Calculated properties

Formula, Symmetry, Case, Functional, Remark, Result
TaN, #225, "freestanding 2.92-nm-thick (111)-oriented thin film, 23 atomic layers, symmetric Ta termination", PBEsol on rescaled r2SCAN geometries, not checked against measurements, "per-atom excess energy E_exc vs. bulk (0 K, extra atoms vs. Ta metal) 0.119 eV atom⁻¹; nominal-area surface energy γ (0 K, excess atoms at the chemical potential of bulk Ta metal) 2.65 J m⁻²"
Ni, #225, "free-standing [100] nanowire (d = 0.59 nm), 9 atoms in one repeat length", RPBE on rescaled PBEsol geometries, not checked against measurements, formation energy per atom relative to the parent bulk crystal at 0 K 1.027 eV atom⁻¹; excess energy per unit nominal surface area at 0 K 2.21 J m⁻²